{"compound": "Cr2Fe2TiZr", "space_group": "Amm2, orthorhombic", "method": "PET-OMat-S (machine-learned potential)", "formation energy [eV/atom]": -0.17}